{"formula": "rhombohedral Mg2HgZnS4", "sg": "#160", "xc": "DD-PBE0", "calculated Eg^dir [eV]": 2.446}
{"formula": "Ag5Al", "sg": "P4/mmm", "case": "+0.75% uniaxial strain along [100]", "xc": "EAM (force field)", "lowest Γ-point phonon frequency excluding acoustic modes (imaginary reported as negative) [1/cm]": 51.37}
{"formula": "VNb2", "sg": "P-3m1", "xc": "DFT-PBEsol", "electrical resistivity at 300 K [μΩ-cm]": 31.1}
{"formula": "hexagonal SrCuSn", "sg": "#194", "case": "lattice fixed to that of SrCuGe", "xc": "DFT (r2SCAN)", "remark": "doubtful: two programs disagree under PBEsol", "(ρλ)_c [10⁻¹⁶ Ω m²]": 102.7}